DFT results

solid Li4Na4(OtBu)8, molecular crystal structure, sp. gr. P21, primitive cell containing 4 f.u.; rev-vdW-DF2; volumetric mass density: 1.067 g cm⁻³; unique-axis lattice constant: 11.872 angstrom
solid Fe(C8H10O4)(CO)3 (C8H10O4 has SMILES C=C(C(=C)C(=O)OC)C(=O)OC), 4 formula units per primitive cell of the P21/c molecular crystal; rev-vdW-DF2; volumetric mass density: 1.660 g cm⁻³; unique-axis lattice constant: 13.332 angstrom; frequency of the lowest optical mode at the Γ point: 22 cm⁻¹
Al/H co-substituted tetragonal ZrO₂ of space group P42/nmc, with Al on 6.25% of cation sites and H on 3.12% of anion sites, zero stress, one Zr₃₀Al₂O₆₂H₂ special quasirandom structure (SQS); r2SCAN+rVV10; mass per unit volume: 5.898 g cm⁻³; effective frequency of the polar lattice vibrations: 234 cm⁻¹
solid Hf2(C7H17N2O)2(OEt)6 (C7H17N2O has SMILES CN(C)CC([O-])CN(C)C), molecular crystal, P-1, Z = 2 per primitive cell, hypothetical packing taken from the Ti analogue, ordered model of a disordered structure; rev-vdW-DF2; volumetric mass density: 1.709 g cm⁻³
polar orthorhombic (Pca21) HfO₂ with Sr on 6.25% of the cation sites and W on 6.25% of the cation sites, zero stress, one Hf₂₈Sr₂W₂O₆₄ special quasirandom structure (SQS); r2SCAN+rVV10; mass per unit volume: 10.127 g cm⁻³; effective frequency of the polar lattice vibrations: 290 cm⁻¹
RuAl (Pm-3m), random substitution of aluminum by tungsten, 11.8 defects per 100 lattice sites, i.e. 24% of the Al sublattice; DFT-PBEsol; mass per unit volume: 10.1 g cm⁻³; volume change relative to the perfect crystal with the same number of lattice sites (uncertainty at least 0.5 percentage points): 2.7 %
P21/c monoclinic phase of ZrO₂ with La dopants on 9.38% of cation sites and V co-dopants on 9.38%, zero stress, one Zr₂₆La₃V₃O₆₄ special quasirandom structure (SQS); r2SCAN+rVV10; mass per unit volume: 5.729 g cm⁻³; effective frequency of the polar lattice vibrations: 301 cm⁻¹
solid Cd(C6H16N2)(hfac)2 (C6H16N2 has SMILES CCN(CC)CCN), molecular crystal, space group Pbca, 8 formula units per primitive cell, an ordered model of a disordered crystal; rev-vdW-DF2; volumetric mass density: 1.876 g cm⁻³; shortest unit-cell edge: 11.090 angstrom; second-longest unit-cell edge: 14.888 angstrom; largest lattice constant: 27.558 angstrom
solid Ti2(hmds)2(C3H9NSi)2(NMe2)2 (C3H9NSi has SMILES C[Si](C)(C)[N-2]), 2 formula units per primitive cell of the C2/c molecular crystal; rev-vdW-DF2; volumetric mass density: 1.188 g cm⁻³; unique-axis lattice constant: 9.060 angstrom
solid Cr(C7H9O2)3 (C7H9O2 has SMILES CC(=O)C1=C([O-])CCC1), molecular crystal, P21/c symmetry, primitive-cell Z = 4, hypothetical structure with the Al analogue as template; rev-vdW-DF2; volumetric mass density: 1.501 g cm⁻³; unique-axis lattice constant: 15.492 angstrom
tetragonal (P42/nmc) Hf0.75Zr0.25O2 with Sc on 12.5% of the cation sites and compensating vacancies on 3.12% of the O sites, stress-free, one quasi-random Hf21Zr7Sc4O62 cell; r2SCAN+rVV10; mass per unit volume: 8.804 g cm⁻³; effective frequency of the polar lattice vibrations: 225 cm⁻¹
solid Gd(C13H32N3Si2)2(C6H16NSi) (C13H32N3Si2 has SMILES CC(C)N=C([N-]C(C)C)N([Si](C)(C)C)[Si](C)(C)C, C6H16NSi has SMILES CC(C)[N-][Si](C)(C)C), molecular crystal, space group P21/c, 4 formula units per primitive cell, hypothetical packing copied from the Ce analogue; rev-vdW-DF2; volumetric mass density: 1.248 g cm⁻³; unique-axis lattice constant: 15.458 angstrom
monoclinic HfO₂ of space group P21/c doped with Al (6.25% of cation sites) and Gd (6.25% of cation sites), compensated by vacancies on 3.12% of O sites, zero stress, one Hf₂₈Al₂Gd₂O₆₂ special quasirandom structure (SQS); r2SCAN+rVV10; mass per unit volume: 9.563 g cm⁻³; effective frequency of the polar lattice vibrations: 326 cm⁻¹
tetragonal (P42/nmc) HfO2 with Ce on 12.5% of the cation sites, clamped to the polar phase's (001) plane at -2% biaxial strain, in its own lowest orientation, one quasi-random Hf28Ce4O64 cell; r2SCAN+rVV10 (remark: the tetragonal cell is distorted, and is tetragonal only on average); mass per unit volume: 10.106 g cm⁻³
polar orthorhombic (Pca21) ZrO₂ with Y on 12.5% of the cation sites and compensating vacancies on 3.12% of the O sites, (001) film, 0% epitaxial strain, one Zr₂₈Y₄O₆₂ SQS supercell; r2SCAN+rVV10 (remark: a more distorted form of the stress-free polar phase is lower); mass per unit volume: 5.831 g cm⁻³; effective frequency of the polar lattice vibrations: 287 cm⁻¹
solid Re(C5H4I)(CO)3 (C5H4I has SMILES Ic1cc[cH-]c1), molecular crystal structure, sp. gr. P212121, primitive cell containing 4 f.u.; rev-vdW-DF2; volumetric mass density: 3.119 g cm⁻³; shortest unit-cell edge: 7.470 angstrom; second-longest unit-cell edge: 10.935 angstrom; largest lattice constant: 12.024 angstrom; frequency of the lowest optical mode at the Γ point: 21 cm⁻¹
Mo (Im-3m), random substitution of molybdenum by silver, concentration of 3.0 per 100 host sites; DFT-PBEsol; mass per unit volume: 10.5 g cm⁻³; volume change relative to the perfect crystal with the same number of lattice sites (uncertainty at least 0.5 percentage points): 0.2 %
solid In2(C5H9O2)2(C4H9)4 (C5H9O2 has SMILES [O-]CC1CCCO1, C4H9 has SMILES [CH2-]C(C)C), molecular crystal, P-1, Z = 1 per primitive cell, hypothetical packing taken from the Al analogue; rev-vdW-DF2; volumetric mass density: 1.459 g cm⁻³; frequency of the lowest optical mode at the Γ point: 27 cm⁻¹
TiSi (Pnma), random substitution of silicon by nitrogen, 6.2 defects per 100 lattice sites, i.e. 12% of the Si sublattice; DFT-PBEsol (remark: many defects may have changed form on relaxing); mass per unit volume: 4.33 g cm⁻³; volume change relative to the perfect crystal with the same number of lattice sites (uncertainty at least 0.5 percentage points): -2.0 %
Al₂Ti (Cmmm), anti-site disordering, long-range order parameter S = -0.01 (S = 1 fully ordered, S = 0 fully random), ferromagnetic starting moments; DFT-PBEsol (remark: relaxed without spin); mass per unit volume: 3.52 g cm⁻³; volume change relative to the perfect crystal with the same number of lattice sites (uncertainty at least 0.5 percentage points): 3.1 %
amorphous Mo36Si18N46; DFT (r2SCAN) (remark: not checked against measurements; a learned potential made the glass); density: 6.60 g/cm³; rough bulk modulus: 210 GPa
solid Sc(C9H15O2)3 (C9H15O2 has SMILES CCCCC(C(C)=O)=C(C)[O-]), molecular crystal, P-1 symmetry, primitive-cell Z = 2, hypothetical structure with the Co analogue as template; rev-vdW-DF2; volumetric mass density: 1.218 g cm⁻³
P42/nmc tetragonal polymorph of ZrO₂ with 1.56% of the anion sites substituted by N and 1.56% by Cl, supercell of Zr₃₂O₆₂NCl, σ_ij = 0 for all components; r2SCAN+rVV10 (remark: the tetragonal cell is distorted, and is tetragonal only on average); mass per unit volume: 5.997 g cm⁻³; effective frequency of the polar lattice vibrations: 200 cm⁻¹
Y-doped, O-deficient tetragonal HfO₂ (P42/nmc) with Y on 12.5% of cation sites and compensating vacancies on 3.12% of O sites, polar-phase (001) in-plane lattice, ε_∥ = -2%, this phase in its lowest-energy epitaxial orientation, single quasirandom Hf₂₈Y₄O₆₂ supercell; r2SCAN+rVV10 (remark: the tetragonal cell is distorted, and is tetragonal only on average); mass per unit volume: 10.005 g cm⁻³; effective frequency of the polar lattice vibrations: 249 cm⁻¹